Simulation summary

Si: silicon with 1 C and 4 O added, structure 72ddc9 was studied in r2SCAN, where its energy relative to the initial configuration equals -4.67 eV.